DFT results

amorphous In-Zn oxide (In:Zn = 1:3), Zn atom (bonded to 4 O at 1.92 to 2.04 Å), defect-free, quenched sample 2 by HSE06 on r2SCAN geometries (remark: such values missed their lab check; a learned potential made the glass) -> quadrupole coupling C_Q of ⁶⁷Zn -20.7 MHz
gaseous SbS⁻, triplet, anion of: antimony monosulfide by B2GP-PLYP-D3(BJ)//ωB97X-D3(BJ) (remark: the singlet is spin-contaminated, so the true gap is probably about twice this) -> electronic energy of the singlet relative to the triplet 0.22 eV
reaction AlF(g) → Al(g) + F(g) by PBE0-D3(BJ)//ωB97X-D3(BJ) (remark: not checked against measurements) -> bond dissociation energy at 0 K 6.70 eV
B-niobium pentoxide (space group C2/c), arsenic interstitial (As_i) by r2SCAN with HSE06 band edges (remark: a lower state may be missing; an unsure finite-size correction; the host's gap is unsure) -> transition level above valence band (+5/+3) 2.95 eV, transition level below conduction band (+5/+3) 1.11 eV